{"formula": "hydrogenated amorphous SiCN with 39 atomic percent hydrogen (simulated as Si36N22C28H54)", "case": "reaction Si-CH3 + CH3OH → Si-OCH3 + CH4 of one molecule with one Si-CH3 bond, one representative site, still adsorbate-free, r(Si–C) = 1.86 Å, first shell of attacked Si: 3 N + 1 C, of leaving C: 3 H + 1 Si, at 109°, 112° and 113° from the C–Si bond", "xc": "r²SCAN+rVV10", "remark": "the glass is a bond-switching model", "partial charge of the attacked silicon from Bader analysis [e]": 3.03, "Bader charge q(C) of the leaving atom [e]": -0.72}
{"formula": "porous organosilicate glass (SiCOH) with two methyl groups to three Si (modelled as Si27C18O45H54)", "case": "reaction Si-O + NH3 → Si-NH2 + H-O of one molecule with one Si-O bond, at one 1.62 Å bond picked as typical, with the attacked Si bonded to 3 O and 1 C, and the leaving O to 2 Si at an angle of 152° to the bond, at the transition state", "xc": "r²SCAN+rVV10", "remark": "the glass is a bond-switching model", "partial charge of the attacked silicon from Bader analysis [e]": 3.12, "Bader charge q(O) of the leaving atom [e]": -1.55, "Bader charge on the N atom of the molecule [e]": -1.48, "Bader charge q(H) of the transferred atom [e]": 0.57}